compound & system & functional & remark & result \\
\hline
I atom transfer from adsorbed MoOI$_{4}$ to the Si-terminated Mo$_{3}$Si(110) surface, leaving MoOI$_{3}$* & - & r²SCAN+rVV10//rev-vdW-DF2 & this method puts whole depositions too far uphill & reaction energy with each species adsorbed separately -1.06 eV \\
cyclo[CH(SiH)CHCHCHCH]* → cyclo[CH(Si)CHCHCHCH]* + H* on Si-terminated RhSi(011) (MnP type, b < a < c) & - & RPBE//rev-vdW-DF2 & not checked against measurements & reaction energy with each species adsorbed separately 0.16 eV \\
CCN_ads → C2_ads + N_ads step on the Ru/Si-terminated surface of CsCl-type RuSi(110) & - & rev-vdW-DF2 & not checked against measurements & reaction energy with each species adsorbed separately 0.51 eV \\
SiBr$_{2}$(CH$_{3}$)$_{2}$(a) → SiBr$_{2}$CH$_{3}$(a) + CH$_{3}$(a) on the molybdenum (110) surface & - & r²SCAN+rVV10//rev-vdW-DF2 & not checked against measurements & reaction energy with each species adsorbed separately -0.12 eV \\
CH$_{2}$CH(a) → CH$_{2}$(a) + CH(a) on the rhodium (211) surface & - & optB88-vdW//rev-vdW-DF2 & not checked against measurements & reaction energy with each species adsorbed separately -0.12 eV \\
clean (111) facet of Pt & reaction HfCl4 → HfCl3* + Cl* at a full inhibitor layer of ethanol (bound by EtOH → C2H5O* + ½ H2; 4.2 per nm²), less one molecule per cell,, 1.67 nm² cell & rev-vdW-DF2//r²SCAN+rVV10 & not checked against measurements; the inhibitors move aside, over an unknown barrier & reaction energy from the separated reactants to the adsorbed products -0.75 eV \\
step in which adsorbed CCHCCHCHO and adsorbed O react to give adsorbed CCHCCHCO and adsorbed OH on Ru(0001) & - & optB88-vdW//rev-vdW-DF2 & not checked against measurements & reaction energy with each species adsorbed separately 0.43 eV \\
clean (110) facet of W & reaction [C2H5O]* + HfI4 → I* + [C2H5O]HfI3 at a full inhibitor layer of ethanol (bound by EtOH → C2H5O* + ½ H2; 6.7 per nm²), less one molecule per cell,, 1.48 nm² cell & optB88-vdW//r²SCAN+rVV10 & not checked against measurements; the reference layer relaxed to a lower form; the separated products may be too high & ΔE$_{rxn}$ (separated reactants → separated products) -0.83 eV \\
the reaction Ta(N(CH3)2)(NH)* → Ta(HN(CH3)2)N* on N-terminated ε-TaN(10-11) & - & rev-vdW-DF2 & this method puts whole depositions too far uphill & reaction energy with each species adsorbed separately 0.40 eV \\
OH-terminated amorphous Al$_{2}$O$_{3}$ (7.2 OH nm⁻²) & reaction [C2H5O]* + Hf(NMe2)4 → NMe2* + [C2H5O]Hf(NMe2)3 (Hf(NMe2)4 = tetrakis(dimethylamido)hafnium) at a full inhibitor layer of ethanol (bound by EtOH + OH* → C2H5O* + H2O; 5.4 per nm²), less one molecule per cell,, 1.11 nm² cell & optB88-vdW//r²SCAN+rVV10 & not checked against measurements; one patch of a glass that a learned potential made; the slab has a lower form & reaction energy from the separated reactants to the adsorbed products -0.91 eV \\
the reaction CCCHCHCHO* → CHCHCHCC* + O* on Cu(111) & - & RPBE//rev-vdW-DF2 & not checked against measurements & reaction energy with each species adsorbed separately 0.97 eV \\
reaction Ti(N(CH3)2)2Cl2* + Al* → Ti(N(CH3)2)2Cl* + AlCl* on Al-terminated γ-TiAl(110) & - & rev-vdW-DF2 & this method puts whole depositions too far uphill & reaction energy with each species adsorbed separately -0.58 eV \\
*BHF$_{2}$ → *BHF + *F over Ir(211) & - & rev-vdW-DF2 & not checked against measurements & reaction energy with each species adsorbed separately 0.09 eV \\
H atom transfer from adsorbed SiH$_{2}$I to the Si-terminated NbSi$_{2}$(10$\bar{1}$2) surface, leaving SiHI* & - & RPBE//rev-vdW-DF2 & not checked against measurements; a bond is so stretched that an adsorbate may be little more than its pieces & reaction energy with each species adsorbed separately -0.22 eV \\
clean InAs (111)B substrate with the (2×2) surface structure & reaction H2S(g) → SH* + H* (dissociative adsorption) at two atoms of one trimer (bare As and bare As), 1.92 nm² cell & RPBE//r²SCAN+rVV10 & not checked against measurements; other bonds change too & reaction energy with the separated reactants as the zero of energy, to the product 1.33 eV \\
H/Si(110) (1 H on each first-layer Si) & reaction Si-H* + PH2(tBu) → Si-PH2* + isobutane (PH2(tBu) = (tert-butyl)phosphine), 1.25 nm² cell & HSE06-D3(BJ)//r²SCAN+rVV10 & not checked against measurements & ΔE$_{rxn}$ (separated reactants → separated products) -0.81 eV \\
SiHBr$_{2}$* → SiBr$_{2}$* + H* on C49 TiSi$_{2}$(021) (Si-terminated, a < c < b setting) & - & optB88-vdW//rev-vdW-DF2 & not checked against measurements & reaction energy with each species adsorbed separately -0.20 eV \\
methylated amorphous SiO2 (a model of SiOCH), with 2.8 Si-CH3 and 1.4 OH per nm² & reaction O-H* + Mo(NMe2)4 → O-Mo(NMe2)3* + HNMe2 (Mo(NMe2)4 = tetrakis(dimethylamido)molybdenum), 1.45 nm² cell & ωB97M-V//r²SCAN+rVV10 & not checked against measurements; one patch of a glass that a learned potential made; the slab may have a lower form & ΔE$_{rxn}$ (separated reactants → separated products) -0.84 eV; reaction energy including product desorption, relative to the separated reactants, with the surface annealed -0.94 eV \\
hydrogenated amorphous silicon (a-Si:H) containing 10% hydrogen (H$_{12}$Si$_{108}$ supercell) & reaction Si-Si + NH3 → Si-NH2 + H-Si of one molecule with one Si-Si bond, mean over 3 typical bonds & rev-vdW-DF2 on r²SCAN+rVV10 geometries & the same calculation in r2SCAN+rVV10 missed its lab check on reaction energies; a learned potential made the glass; some cells of the glass have a lower form; many such bonds gave no path; at some sites the search may have missed a lower form & ΔE$_{r}$ with respect to the isolated gas molecule and the empty glass host (exothermic if < 0) 1.40 eV \\
otherwise uncovered (10$\bar{1}$0) surface of GaN & reaction C2H5* → H* + C2H4(g) (β-hydride elimination; the group's β H atom goes to a surface Ga atom that is two bonds from its site) at two bonded surface atoms (Ga-C2H5 and N-H), 1.32 nm² cell & RPBE//r²SCAN+rVV10 & not checked against measurements & reaction energy ΔE$_{r}$ to the isolated products 1.60 eV; reaction energy ΔE before by-product desorption, products adsorbed 1.43 eV; desorption energy of the gaseous product 0.17 eV \\
OH-terminated amorphous HfO$_{2}$ (6.7 OH nm⁻²) & reaction O-H* + MoCl5 → O-MoCl4* + HCl at a full inhibitor layer of butylphosphonic acid (bound by BuPO3H2 + OH* → PC4H10O3* + H2O; 3.3 per nm²), less one molecule per cell,, 1.19 nm² cell & r²SCAN+rVV10 & not checked against measurements; a product has no bond to the surface, and might desorb; one patch of a glass that a learned potential made; the separated products may be too high & ΔE$_{rxn}$ (separated reactants → separated products) -0.90 eV \\
Al(CH$_{3}$CH(CH$_{2}$)CH$_{3}$)F$_{2}$* → Al(CH$_{3}$CH(CH$_{2}$)CH$_{3}$)F* + F* on the Al/Ir-terminated IrAl(110) surface & - & r²SCAN+rVV10//rev-vdW-DF2 & this method puts whole depositions too far uphill & reaction energy with each species adsorbed separately 0.83 eV \\
reaction Mo((CH3)3CN)2(N(CH3)2)(NH)* → Mo((CH3)3CN)2(N(CH3)2)N* + H* on Mo/N-terminated β-Mo2N(001) & - & optB88-vdW//rev-vdW-DF2 & this method puts whole depositions too far uphill; the program warned about an electronic state & reaction energy with each species adsorbed separately 0.14 eV \\
H atom transfer from adsorbed CNH$_{2}$ to the Al-terminated Al$_{3}$Ti(110) surface, leaving CNH* & - & RPBE//rev-vdW-DF2 & not checked against measurements & reaction energy with each species adsorbed separately 0.19 eV \\
cleavage of one H atom from adsorbed CH$_{3}$CH$_{2}$CHC to form CH$_{3}$CHCHC* and H* on the Sc/Si termination of ScSi(010) (axes chosen so that c < a < b) & - & rev-vdW-DF2 & not checked against measurements; the program warned about an electronic state & reaction energy with each species adsorbed separately -0.03 eV \\
amorphous organosilica (SiCOH) with a quarter of its siloxane linkages replaced by Si-CH$_{2}$-Si (represented by Si$_{32}$C$_{16}$O$_{48}$H$_{32}$) & reaction Si-O + H2O → Si-OH + H-O of one molecule with one Si-O bond, lowest found in a search over such bonds & r²SCAN on r²SCAN+rVV10 geometries & the same calculation in r2SCAN+rVV10 missed its lab check on reaction energies; the glass is a bond-switching model & ΔE$_{r}$ with respect to the isolated gas molecule and the empty glass host (exothermic if < 0) -0.26 eV \\
H-covered Si(001)-2×1, with its top three layers of Ge & reaction H* + H* → H2(g) (recombinative desorption) at neighbouring atoms of two dimers in one row (Ge-H and Ge-H), 2.36 nm² cell & rev-vdW-DF2//r²SCAN+rVV10 & not checked against measurements; its electronic state is in doubt & reaction energy ΔE before by-product desorption, products adsorbed 1.37 eV; desorption energy of the gaseous product -0.17 eV \\
Ti(HI)NI$_{2}$* formation from Ti(NH)I$_{3}$* on N/Ti-terminated TiN(100) & - & rev-vdW-DF2 & this method puts whole depositions too far uphill; a bond is so stretched that an adsorbate may be little more than its pieces & reaction energy with each species adsorbed separately 2.25 eV \\
the reaction Ni(iPr-amd)2* → Ni(iPr-amd)* + iPr-amd* on Ni/Si-terminated NiSi(111) & iPr-amd: N,N'-diisopropylacetamidinate & optB88-vdW//rev-vdW-DF2 & this method puts whole depositions too far uphill & reaction energy with each species adsorbed separately -2.53 eV \\
dissociation of adsorbed PO into adsorbed O and P on Al-terminated RuAl(100) & - & optB88-vdW//rev-vdW-DF2 & not checked against measurements & reaction energy with each species adsorbed separately -0.88 eV \\
amorphous Si$_{3}$N$_{4}$ with 4.3 × 10¹⁴ F/cm² and 4.3 × 10¹⁴ NH/cm² & etch step (*N)2SiF2 + HF(g) + NH3(g) → (*N)SiF3 + *NH + NH3(g) (HF breaking the Si-N back bond, with NH3 as the proton's relay; once the site has reacted with 1 HF), at the Si that starts bonded to F at 1.58, F at 1.58, N at 1.72 and N at 1.74 Å, whose 1.72 Å bond breaks, 1.16 nm² cell & RPBE//r²SCAN+rVV10 & not checked against measurements; its edge-sharing tetrahedra may be unusually reactive; one patch of a glass that a learned potential made; one site of one small amorphous model; the surface is metastable, as it has a lower form & ΔE (separated reactants → separated products) -0.69 eV; reaction energy ΔE$_{r}$ (free reactants to adsorbed products, desorption excluded) -0.83 eV \\
Au(111) with a terrace Cl density of 0.9 per nm² & etch step *Au + *Cl → AuCl(g) (the Au is an adatom, and takes Cl from the terrace), 1.16 nm² cell & RPBE//r²SCAN+rVV10 & not checked against measurements & overall reaction energy to the desorbed products 0.87 eV; E$_{rxn}$ to the adsorbed product state -0.30 eV; product desorption energy 1.17 eV \\